SiC in No. 216, tantalum on the silicon sublattice at the Si-core 30° Shockley partial dislocation, Burgers vector 1/6⟨112⟩, line along ⟨110⟩, glide plane (111), core structure: glide set, with its core atoms paired along the line, one defect per 12.3 Å of line by HSE06 on r2SCAN geometries (remark: the same calculation in r2SCAN missed its lab check in Si) → segregation energy to the dislocation for charge state +1, sign chosen so that positive means attraction 0.72 eV